Calculated properties

OH adsorbed on hydroxylated monoclinic ZrO2(001), with 7.5 bridging OH per nm² (molecular adsorbate, areal density 0.93 nm⁻²) was studied in ωB97M-V//r2SCAN+rVV10 (remark: not checked against measurements), where its adsorption energy (negative if bound) equals -1.12 eV.
Within HSE06 on r2SCAN geometries, an O atom (bonded to 3 Ga at 1.86 to 1.89 Å) in a-In–Ga–Zn–O with cation ratio In:Ga:Zn = 1:2:1 (defect-free, melt-quenched sample 5) (remark: such values missed their lab check; a learned potential made the glass) is found to have a quadrupole coupling C_Q of ¹⁷O of 5.87 MHz.
A Cl atom (in BCl2; bonded to B, and to Al of the surface) of the adsorbed product of the step BCl3 → BCl2* + Cl* on clean α-Al2O3(0001) surface (adsorbed at an areal density of 0.73/nm²) was studied in r2SCAN ΔSCF on r2SCAN+rVV10 geometries (remark: its lab check passed, but had no case like this; the product may have lower forms), where its core-level Cl 2p3/2 binding energy (from the vacuum level of the adsorbate-free surface, calibrated to one measured line) equals 207.00 eV.
Within PBEsol with a finer k-mesh on r2SCAN+rVV10 geometries, a short-circuited W(110)/Hf0.5Zr0.5O2(001)/W(110) capacitor with a polar Pca2_1 film (single-domain cation-ordered film of 10 cation layers, sharp interfaces, bcc W electrodes strained to the film lattice, P relative to cubic fluorite) (remark: the same calculation in r2SCAN+rVV10 missed its lab check; includes any change in the interface's bonding) is found to have a change in the electron barrier on polarization switching (pointing away from the electrode minus toward it) of -0.44 eV.
Within r2SCAN ΔSCF on r2SCAN+rVV10 geometries, a C atom (bonded to 3 H and Al, and to Hf of the surface) of intact adsorbed AlHMe2 on hydroxylated m-HfO2(-111) with terminal and bridging OH coverages of 2.3 and 2.3 nm⁻² (adsorbed at an areal density of 0.76/nm²) (remark: its lab check passed, but had no case like this; a bond of the surface opens) is found to have a core-level C 1s binding energy (from the vacuum level of the adsorbate-free surface, calibrated to one measured line) of 288.24 eV.
Within ωB97X-D3(BJ), the transition state of the gas-phase protolysis Ni(CH2CHCH2)Cp + PH3 → Ni(PH2)Cp + CH3CHCH2 (triplet path) is found to have a magnitude of the imaginary frequency of 1356 cm-1, a total Hirshfeld charge on the first reactant's atoms of -0.03 e and a net spin population on the first reactant's atoms of 1.81.
Within harmonic transition-state theory on RPBE//rev-vdW-DF2, the reaction CHNH* → HCN* + H* on Al/Cu-terminated η2-CuAl(001) (axes b < c < a) is found to have a log10 of the forward rate constant in s⁻¹ (200 °C) of -3.7, a log10 of the forward rate constant in s⁻¹ (300 °C) of -0.7, a log10 of the forward rate constant in s⁻¹ (400 °C) of 1.4 and a log10 of the backward rate constant in s⁻¹ (300 °C, per site at unit coverages) of 3.5.
Within detailed balance with unit sticking on r2SCAN+rVV10//rev-vdW-DF2, CH3CCH_ads on rhodium (100) (remark: the same calculation in rev-vdW-DF2 missed its lab check on binding energies) is found to have a log10 of the desorption rate constant in s⁻¹ (200 °C) of -20.8, a log10 of the desorption rate constant in s⁻¹ (300 °C) of -14.1 and a log10 of the desorption rate constant in s⁻¹ (400 °C) of -9.5.
Ag substituting for one Al atom in the outermost atomic layer of Al-terminated NiAl(100) was studied in BEEF-vdW on rescaled rev-vdW-DF2 geometries (remark: the same calculation in rev-vdW-DF2 missed its lab check on pure metals; the clean slab may be magnetic), where its substitution energy (Ag taken from solid Ag, Al returned to solid Al) equals 0.04 eV.
Within HSE06 ΔSCF on r2SCAN+rVV10 geometries, a C atom (bonded to H, O and 2 C) of intact adsorbed iPrOH on bare InP(110) (coverage 0.68 per nm²) (remark: not checked against measurements) is found to have a core-level C 1s binding-energy shift (relative to C bonded to H, O and 2 C in gaseous iPrOH) of -0.42 eV.
Within r²SCAN, an O atom (bonded to 2 In and 1 Zn; to 3 In and 1 Zn without the defect; 3.10 Å from the defect) at an O vacancy with one H 2.0 Å away (charge -1; as H on metal; the missing O was bonded to 1 In, 1 Ga and 1 Zn; the metals nearest to the vacant site are Zn at 1.6 Å, Ga at 1.7 Å, In at 2.3 Å, Zn at 3.4 Å and In at 3.4 Å) in a-In–Ga–Zn–O with cation ratio In:Ga:Zn = 5:1:6 (remark: such values missed their lab check; a learned potential made the glass; it may ionize in a larger cell; metals trap two of the electrons, and in HSE06 such forms are almost never as stable as charge +1) is found to have a quadrupole coupling C_Q of ¹⁷O of 4.06 MHz and a field-gradient asymmetry η of 0.27.
Within r²SCAN, Pt migration by the interstitial mechanism in cubic Sc2O3 (space group Ia-3) (path: the lowest for long-range travel, charge +2) (remark: a rival form or path lies close; not checked against measurements) is found to have a migration barrier at a hydrostatic volume change of -1.5% of 1.448 eV, a migration barrier at a hydrostatic volume change of +1.5% of 1.246 eV, a migration barrier at -2% biaxial strain in the (001) plane in the most favourable orientation of 1.884 eV, a migration barrier at +2% biaxial strain in the (001) plane in the most favourable orientation of 1.335 eV, a migration barrier at -1% strain under uniaxial stress along [110] in the most favourable orientation of 1.392 eV and a migration barrier at +1% strain under uniaxial stress along [110] in the most favourable orientation of 1.317 eV.
Within HSE06, interstitial N near the interface of amorphous Al2O3 on amorphous InGaZn4O7 (1.7 Å into the amorphous InGaZn4O7 from interface 1, bonded to 1 Al + 2 O at charge +3, bonded to 1 O + 3 Zn at charge -1) (remark: one site in one model; one charge is only metastable; the glass itself may hold the carrier; not converged with the cell's size; its depth differs with its charge; this method missed its lab check) is found to have a transition level above valence band of amorphous Al2O3 (+2/0) of 2.33 eV and a transition level below conduction band of amorphous Al2O3 (+2/0) of 3.11 eV.
Within HSE06, C on O's site in MgO (space group Fm-3m) (net spin 1 μB at charge +3 and 2 μB at charge +2, in a metastable form at charge +2) (remark: it has rearranged away from the named sites; one charge is never the lowest (negative U); a lower electronic state was found; such barriers missed their lab check, and real ones can be far lower) is found to have a Marcus capture barrier (electron capture at charge +3) of 0.16 eV, a classical capture barrier from the configuration-coordinate curves (hole capture at charge +2) of 1.32 eV and a Marcus capture barrier (hole capture at charge +2) of 0.99 eV.
oxygen vacancy near the Al2SiO5/GaN(0001) interface (1.1 Å into the amorphous Al2SiO5 from interface 2, the N face, (000-1), of GaN against Al2SiO5, total charge 0, reaction: among the atoms of the O vacancy + H2, a step that breaks Al-Si and H-H and forms Al-H, Al-H, Al-H, O-Si and Si-H) was studied in r2SCAN + transition-state theory with a kT/h prefactor (remark: one path at one site in one model; a more direct path may be much lower; not checked against measurements), where its log10 of the zero-point-corrected forward rate per second (at 125 °C) equals -11.1, its log10 of the zero-point-corrected forward rate per second (at 400 °C) equals -1.0, its log10 of the zero-point-corrected reverse rate per second (at 125 °C) equals -12.5 and its log10 of the zero-point-corrected reverse rate per second (at 400 °C) equals -1.9.
Within r2SCAN+rVV10, one He atom in amorphous MgSiO3 (at one cell's lowest site, centred 2.64 Å from the nearest atom of the undisturbed glass, closest contact He to O 2.67 Å, at rest) (remark: a learned potential made the glass) is found to have a harmonic wavenumber of the guest with the glass held still (highest mode) of 270 cm-1, a harmonic wavenumber of the guest with the glass held still (2nd highest mode) of 170 cm-1 and a harmonic wavenumber of the guest with the glass held still (3rd highest mode) of 170 cm-1.
A C atom (in C6H18N3O3Zr; bonded to 3 H and N; one of 5 alike) of the adsorbed product of the step O-Zr(NMe2)3* + O3 → O-Zr(NMe2)2(NMeCH2-OOOH)* (earlier: Zr(NMe2)4 binds at O-H and loses NMe2 as HNMe2) on low-cristobalite SiO2 (101) facet terminated by single silanols at 4.9/nm² (adsorbed at an areal density of 0.61/nm²) was studied in PBEsol ΔSCF on r2SCAN+rVV10 geometries (remark: its lab check passed, but had no case like this; the product may have lower forms), where its core-level C 1s binding energy (from the vacuum level of the adsorbate-free surface, calibrated to one measured line) equals 290.83 eV.
Within HSE06 on r2SCAN geometries, an O atom (bonded to 3 In; to 4 In without the defect; 2.40 Å from the defect) at an O vacancy holding one H (charge +1; as H on metal; the missing O was bonded to 3 In and 1 Ga; nearest metals In at 2.5 Å, In at 2.5 Å, In at 2.7 Å, Ga at 2.7 Å and In at 3.0 Å) in amorphous In-Ga oxide (In:Ga = 1:1) (remark: such values missed their lab check; a learned potential made the glass; includes a lasting rearrangement of the glass) is found to have a quadrupole coupling C_Q of ¹⁷O of 4.81 MHz.
Within PBEsol on r2SCAN+rVV10 geometries, a short-circuited Ru(0001)/Hf0.5Zr0.5O2(111)/Ru(0001) capacitor with a polar Pca2_1 film (6 cation planes thick, ordered alloy, hcp Ru strained to fit the film, abrupt single-domain model, polarization counted from cubic fluorite, with Zr in place of all the outermost cations at its top interface, polarized away from the top interface) (remark: the same calculation in HSE06 missed its lab check) is found to have an electron barrier (interface that the polarization points away from) of 1.57 eV, an electron barrier (interface that the polarization points toward) of 1.74 eV, a hole barrier (interface that the polarization points away from) of 2.44 eV and a hole barrier (interface that the polarization points toward) of 2.28 eV.
Within r2SCAN+rVV10, the etch step *InF + F2(g) → *InF-F + F (on 1 As), where F is shared with In (F2 splitting its F-F bond; once the site has reacted with 1 F2) on bare InAs(110) (1.57 nm² cell) (remark: the saddle covers only a later part of the step) is found to have a Bader charge of the reacting In atom at the transition state of 1.27 e and a Bader charge of the reacting As atom at the transition state of 0.13 e.
gaseous PtHMe (name: hydrido(methyl)platinum) was studied in ωB97M-V//ωB97X-D3(BJ) (remark: not checked against measurements), where its adiabatic electron affinity equals 0.93 eV.
an isolated Cu adatom on Al(111) whose top layer contains Pd at a fraction of 1/4 was studied in transition-state theory on r2SCAN+rVV10 (remark: not checked against measurements; the adatom is metastable, as it's lower once it enters or rearranges the surface; a lower route may have been missed; the adatom is partly embedded, or the surface buckles under it; probably depends on the cell's size; the added element's arrangement is assumed; the prefactor is assumed, and may be tenfold off), where its rate per path of exchange with a surface atom (25 °C) equals 2.7e+06 s⁻¹, its rate per path of exchange with a surface atom (100 °C) equals 4.9e+07 s⁻¹, its rate per path of exchange with a surface atom (250 °C) equals 1.3e+09 s⁻¹ and its rate per path of exchange with a surface atom (400 °C) equals 8.1e+09 s⁻¹.
Within HSE06, a vacancy of Al in rhombohedral LaAlO3 (space group R-3c) (net spin 3 μB at charge +2 and 2 μB at charge +1) (remark: the same atoms are lower as another defect; the spin is unsure; such energies were too low in their lab check) is found to have a vertical emission energy if radiative (electron capture at charge +2) of 3.41 eV and a vertical photoionization energy (hole release from charge +2) of 2.05 eV.
Within HSE06, Zn replacing Al next to Li replacing Al (Zn_{Al}–Li_{Al}) in 2H-AlN (charge -1, spin 1, about Cs symmetry, nucleus: Al with 4 N at 1.86 to 1.91 Å, 4.63 Å from the atom with the most spin, mean of 4 alike) (remark: the isotropic part lacks core polarization) is found to have a principal ²⁷Al hyperfine value (smallest in size) of -13.0 MHz, a principal ²⁷Al hyperfine value (middle in size) of -14.5 MHz and a principal ²⁷Al hyperfine value (largest in size) of -14.7 MHz.
An O atom (bonded to 1 Ga and 2 Zn at 1.82 to 1.94 Å) (the higher in coupling of 2 such) in amorphous gallium-zinc oxide (1:1 Ga:Zn) (defect-free, melt-quenched sample 5) was studied in r²SCAN (remark: such values missed their lab check; a learned potential made the glass), where its quadrupole coupling C_Q of ¹⁷O equals 5.31 MHz and its field-gradient asymmetry η equals 0.61.
Within transition-state theory on r2SCAN+rVV10, the etch step CH3Cl(g) → CH3 (on 1 As) + Cl (on 1 In) (CH3Cl breaking its C-Cl bond) on clean In0.5Ga0.5As(110) surface (1.46 nm² supercell) (remark: not checked against measurements; the alloy is an ordered stand-in) is found to have a log10 of the rate of crossing the barrier in s⁻¹ (from the gas at 1 Torr, per free site, 25 °C) of 0.8, a log10 of the rate of crossing the barrier in s⁻¹ (from the gas at 1 Torr, per free site, 250 °C) of 1.4, a log10 of the rate of crossing the barrier in s⁻¹ (from the gas at 1 Torr, per free site, 600 °C) of 1.9, a log10 of the rate constant of crossing the barrier in s⁻¹ (from the adsorbed state, 25 °C) of 1.9, a log10 of the rate constant of crossing the barrier in s⁻¹ (from the adsorbed state, 250 °C) of 6.2 and a log10 of the rate constant of crossing the barrier in s⁻¹ (from the adsorbed state, 600 °C) of 8.5.
Within HSE06 ΔSCF on r2SCAN geometries, the nearest metal to an H on metal at interstitial H (charge -1) in amorphous In-Ga oxide (In:Ga = 1:5) (remark: not checked against measurements; a learned potential made the glass; without the cell's charged background, about 0.2 eV higher per unit of positive charge; some sites include a lasting rearrangement of the glass; most sites probably have a lower form) is found to have a core-level Ga 2p binding-energy shift (relative to its element's mean in the defect-free film, mean over 29 sites where that is Ga) of -0.33 eV, a core-level Ga 2p binding-energy shift (relative to its element's mean in the defect-free film, lowest of 29 sites where that is Ga) of -0.68 eV, a core-level Ga 2p binding-energy shift (relative to its element's mean in the defect-free film, highest of 29 sites where that is Ga) of 0.26 eV, a core-level Ga 2p binding-energy shift (relative to its element's mean in the defect-free film, mean over the 14 sites where it's bonded to 3 O and 1 H) of -0.28 eV, a core-level Ga 2p binding-energy shift (relative to its element's mean in the defect-free film, mean over the 11 sites where it's bonded to 4 O and 1 H) of -0.38 eV and a core-level Ga 2p binding-energy shift (relative to its element's mean in the defect-free film, mean over the 4 sites where it's bonded to 5 O and 1 H) of -0.37 eV.
interstitial K in amorphous W4N (relaxation started from the biggest holes in the network, averaged over sites) was studied in PBEsol on r2SCAN geometries (remark: the same calculation in r2SCAN missed its lab check; a learned potential made the glass; single hops understate the barrier to diffusion), where its barrier of the easiest single hop equals 3.34 eV and its solution energy at the easiest hop's saddle (against bulk K) equals 7.63 eV.
a Si dangling bond (backed by three C) near the interface of Al2O3 on 4H-SiC(0001) (0.9 Å into the 4H-SiC from interface 1, the Si face, (0001), of 4H-SiC against Al2O3, total charge 0, reaction: Si-H → bare Si + H on a nearby anion) was studied in HSE06 (remark: one path at one site in one model; this method missed its lab check), where its forward barrier equals 2.35 eV, its reverse barrier equals 0.15 eV and its reaction energy (final less initial state) equals 2.20 eV.
Within r²SCAN, an O atom (bonded to 3 In and 1 Zn; 2.69 Å from the defect) at an O vacancy (charge 0; the missing O was bonded to 2 In and 2 Zn; nearest metals In at 1.7 Å, In at 2.0 Å, Zn at 2.1 Å, Zn at 2.5 Å and In at 3.6 Å) in amorphous indium-zinc oxide (1:1 In:Zn) (remark: not checked against measurements; a learned potential made the glass; with the core hole its sign may differ) is found to have an initial-state O 1s binding-energy shift (relative to its element's mean in the defect-free film) of 0.43 eV and an initial-state O 1s binding-energy shift (relative to the same atom without the defect) of 0.24 eV.
Pd in place of one Ir atom 0.6 Å below the Si-terminated IrSi(011) surface (axes b < a < c) was studied in rev-vdW-DF2, where its height of Pd above the clean surface's top atoms equals -0.48 Å, its displacement of Pd from the lattice site equals 0.11 Å, its distance from Pd to the nearest Si equals 2.44 Å, its distance from Pd to the nearest Ir equals 2.80 Å, its Bader charge of Pd equals -0.55 e and its largest displacement of a host atom equals 0.08 Å.
Within TASK on r2SCAN+rVV10 geometries, 2H-WS2 (P63/mmc) with Sn on 4.17% of the W sites (7.7×10²⁰ cm⁻³) (bulk layered crystal, periodic array of neutral dopants, at the undoped r2SCAN+rVV10 lattice, no spin-orbit coupling) (remark: not checked against measurements; its carriers are neither clearly free nor bound) is found to have a shift of the conduction band edge on doping (aligned at the host's cores) of 0.020 eV, a spectral weight kept by the conduction band edge of 90 % and a share of the conduction band edge on Sn of 2.0 %.